monoclinic FeTe₃ (P2₁/m) | rev-vdW-DF2 | theoretical density: 7.363 g/cm3 | mean nearest-neighbour distance: 2.631 Å | a: 6.241 Å | b lattice parameter: 3.526 Å | length of lattice vector c: 9.398 Å | average distance from the Fe site to its 8 nearest neighbors: 2.745 Å
monoclinic PdAuAg₂Ga₆ (P2) | r2SCAN | theoretical density: 8.744 g/cm3 | mean nearest-neighbour distance: 2.589 Å | a: 5.239 Å | b lattice parameter: 5.570 Å | length of lattice vector c: 6.118 Å | lattice angle β of the conventional cell: 94.31 °
SnGeSc4Te8 (R3m) | HSE06 | theoretical density: 4.973 g/cm3 | mean nearest-neighbour distance: 2.839 Å | a: 8.504 Å | length of lattice vector c: 22.26 Å | average distance from the Te site to its 4 nearest neighbors: 2.948 Å
tetragonal TaAlN (P4/nmm) | r2SCAN | theoretical density: 9.365 g/cm3 | mean nearest-neighbour distance: 2.310 Å | a: 2.931 Å | length of lattice vector c: 9.161 Å | average distance from the Al site to its first coordination shell: 2.646 Å
rhombohedral ordered Mg₀.₅Zn₀.₅ZrPt₂ (R3m), ordered, space group R3m, 50% unlike pairs | r2SCAN | theoretical density: 12.69 g/cm3 | mean nearest-neighbour distance: 2.745 Å
cubic Pb₂CuWO₆ (Fm-3m) | r2SCAN | theoretical density: 9.911 g/cm3 | mean nearest-neighbour distance: 2.118 Å | a: 7.978 Å | average distance from the Cu site to its 6 nearest neighbors: 2.064 Å
orthorhombic NiTiPt (Imma), under 4.5 GPa | PBEsol | theoretical density: 12.28 g/cm3 | mean nearest-neighbour distance: 2.417 Å | average distance from the Ti site to its 6 nearest neighbors: 2.509 Å
orthorhombic BaBi₂S₄ (Cmcm) | r2SCAN | theoretical density: 5.881 g/cm3 | mean nearest-neighbour distance: 2.816 Å | a: 4.117 Å | b lattice parameter: 13.51 Å | length of lattice vector c: 13.88 Å | average distance from the Ba site to its 6 nearest neighbors: 3.183 Å